Computed values

At the r²SCAN+rVV10 level, ordered ScSBr<sub>0.5</sub>Cl<sub>0.5</sub> (Pmm2, orthorhombic) shows an average volume of scandium atoms by Bader partitioning of 10.0 Å^3, an average volume of sulfur atoms by Bader partitioning of 28.5 Å^3, an average volume of bromine atoms by Bader partitioning of 36.5 Å^3 and an average volume of chlorine atoms by Bader partitioning of 31.2 Å^3.
At the r²SCAN+U+rVV10 level, Br9 Cu2 K3 Pd1 (P-3m1, trigonal) shows an average Bader charge of K of 0.88 e, an average Bader charge of Cu of 0.68 e, an average Bader charge of Pd of 0.61 e and an average Bader charge of Br of -0.51 e.
According to r²SCAN, Ir3 Rh2 W3 (Immm, orthorhombic) has a CIELAB lightness L* of 84, a redness (a*) of 0.00, a b* value of -1 and a CIELAB chroma of 1.
According to r²SCAN+U, Cs2 Mn1 O12 P4 (P2<sub>1</sub>/c, monoclinic) has an average Bader charge of Cs of 0.92 e, an average Bader charge of Mn of 1.65 e, an average Bader charge of P of 3.87 e and an average Bader charge of O of -1.58 e.
According to HSE06, Nb2 Ni1 Se4 (C2/m, monoclinic) has a computed energy band gap of 0.00 eV.
According to r²SCAN+U, Ti4VO8 (P1) has a computed minimum vertical gap between the valence and conduction bands of 0.77 eV.
At the r²SCAN level, Hf1 N6 Sc5 (C2/m, monoclinic) shows an unscreened plasma frequency of 4.23 eV, a root-mean-square Fermi velocity of 7.86 ×10⁵ m/s, a figure of merit ρ<sub>0λ</sub> of 21.9 ×10⁻¹⁶ Ω m², a minimum plasma frequency of 4.13 eV, a highest plasma frequency ω<sub>p</sub> in any direction of 4.40 eV and a ρλ along the most favorable axis of 20.2 ×10⁻¹⁶ Ω m².
According to r²SCAN, AgCuF3 (P-1) has a largest magnetic moment from the spin density integrated over an atomic sphere of 0.74 μ_B.
At the HSE06 level, Bi1 Np1 O8 Tl2 (Cmmm, orthorhombic) shows a computed energy band gap of 0.48 eV.
According to r²SCAN, Cr1 Mn4 Ti3 (P4/mmm, tetragonal) has an unscreened Drude plasma energy of 4.21 eV, a minimum unscreened plasma energy over polarizations of 3.45 eV, a lowest plasmon energy of 15.75 eV, a fraction of incident sunlight absorbed by an opaque specimen of 43 %, a luminous transmittance T<sub>lum</sub> for a 10 nm thin film of 30 % and a spectral width of the hyperbolic regime of 0.00 eV.
At the r²SCAN level, Ga1 Pd12 Sc3 (P4/mmm, tetragonal) shows a density of states at the Fermi level of 0.66 per eV per atom.
At the r²SCAN level, Ba1 K2 O6 Pu1 (P2<sub>1</sub>/c, monoclinic) shows an electron occupation of the 5f subshell per plutonium atom of 4.7, a barycentre of the filled part of the Pu 5f band referenced to the valence band edge E<sub>v</sub> of -2.11 eV, an electron occupation of the 2p subshell per oxygen atom of 4.7 and a barycentre of the filled part of the O 2p band referenced to the valence band edge E<sub>v</sub> of -1.77 eV.